Simulation summary

Within transition-state theory on RPBE//r²SCAN+rVV10, the reaction GeH4(g) → GeH3* + H* (dissociative adsorption; GeH3 goes to the Ge atom and H to the Si atom) at two neighbouring rebonded atoms at a step's foot (bare Si and bare Ge) on otherwise H-passivated Si(001)-2×1 surface with rebonded SB steps (in-plane supercell area 4.73 nm²) (remark: r2SCAN+rVV10 missed its lab check on barriers) is found to have a lg(r/s⁻¹) per free surface site, gas → TS, 1 Torr, 400 °C of 2.7, a lg(r/s⁻¹) per free surface site, gas → TS, 1 Torr, 600 °C of 2.7, a lg(r/s⁻¹) per free surface site, gas → TS, 1 Torr, 800 °C of 2.8 and a lg(r/s⁻¹) per free surface site, gas → TS, 1 Torr, 1000 °C of 2.9.

The etch step (*O)TiF3 + HF(g) → *OH + TiF4(g) (HF breaking the last Ti-O back bond; once the site has reacted with 2 HF; Ti in place of the reacting Si atom; the site also has a dative bond to *OH) on α-cristobalite SiO2(101) with 4.9 single silanols per nm² (1.63 nm² cell) was studied in transition-state theory on HSE06-D3(BJ)//r²SCAN+rVV10 (remark: r2SCAN+rVV10 missed its lab check on barriers; a higher saddle may lie on the way; the products lie above the transition state), where its common logarithm of the rate in s⁻¹ per empty site for crossing the barrier from the gas at 1 Torr and 25 °C equals -6.7, its common logarithm of the rate in s⁻¹ per empty site for crossing the barrier from the gas at 1 Torr and 250 °C equals -3.0, its common logarithm of the rate in s⁻¹ per empty site for crossing the barrier from the gas at 1 Torr and 600 °C equals -1.1, its decadic logarithm of the barrier-crossing rate constant in s⁻¹ from the adsorbed state at 25 °C equals -4.6, its decadic logarithm of the barrier-crossing rate constant in s⁻¹ from the adsorbed state at 250 °C equals 2.4 and its decadic logarithm of the barrier-crossing rate constant in s⁻¹ from the adsorbed state at 600 °C equals 6.2.

The reaction Si2H6(g) → Si2H5* + H* (dissociative adsorption) at the two atoms of one dimer (bare Si and bare Si) on bare silicon (001) wafer surface, 2×1 reconstructed (in-plane supercell area 2.36 nm²) was studied in transition-state theory on rev-vdW-DF2//r²SCAN+rVV10 (remark: r2SCAN+rVV10 missed its lab check on barriers), where its lg(r/s⁻¹) per free surface site, gas → TS, 1 Torr, 400 °C equals 3.3, its lg(r/s⁻¹) per free surface site, gas → TS, 1 Torr, 600 °C equals 2.8, its lg(r/s⁻¹) per free surface site, gas → TS, 1 Torr, 800 °C equals 2.6, its lg(r/s⁻¹) per free surface site, gas → TS, 1 Torr, 1000 °C equals 2.5, its log k (base 10, s⁻¹) referenced to the adsorbed state, T = 400 °C equals 9.9 and its log k (base 10, s⁻¹) referenced to the adsorbed state, T = 600 °C equals 10.3.